{"compound": "an N vacancy near the interface of Al2SiO5 on GaN(0001)", "system": "1.5 Å into the GaN from interface 1, the Ga face, (0001), of GaN against Al2SiO5, at a site bonded to 4 Ga", "method": "hybrid DFT (HSE06)", "remark": "one site in one model; one charge is only metastable; a charge may be bound only by the small cell; this method missed its lab check", "vertical level above valence band of GaN (charge -2 to -1) [eV]": 3.83, "relaxation energy after the vertical transition (charge -2 to -1) [eV]": 0.53, "mass-weighted displacement ΔQ between the charge states (-1/-2) [amu^½ Å]": 2.5}
{"compound": "an N vacancy near the interface of pseudomorphic Al0.5Ga0.5N on GaN(0001)", "system": "3.6 Å into the GaN from interface 2, the N face, (000-1), of GaN against Al0.5Ga0.5N, at a site bonded to 4 Ga", "method": "hybrid DFT (HSE06)", "remark": "one site in one model; this method missed its lab check", "vertical level above valence band of GaN (charge 0 to -1) [eV]": 3.90, "relaxation energy after the vertical transition (charge 0 to -1) [eV]": 0.73, "vertical level above valence band of GaN (charge -1 to 0) [eV]": 2.38, "relaxation energy after the vertical transition (charge -1 to 0) [eV]": 0.79, "mass-weighted displacement ΔQ between the charge states (0/-1) [amu^½ Å]": 3.0}